With PBE, we obtain for BaAlGe [P-6m2] (+0.75% biaxial strain in the (0001) plane) a density of states N(E) averaged over approximately EF ± 0.2 eV of 0.552 states/eV per atom, an average Fermi velocity of 4.566 10⁵ m/s, an elastic strain energy of 1.080 meV per atom and a half-trace of the in-plane stress tensor (compression negative) of 0.823 GPa.
Calculations on MgMnCo2Ag2 [P21/m] ([001] axis strained uniaxially by -2.25%) with SevenNet-l3i5 (machine-learned potential) yield a mean atomic volume of 14.5 A^3/atom.
Calculations on ZrTa2Nb3N6 [C2/m] (at 8 GPa) with PBE yield a density of states N(E) averaged over approximately EF ± 0.4 eV of 0.419 states/eV per atom.
With LAK, we obtain for Eu2STe [P4/mmm] a calculated energy band gap of 0.00 eV.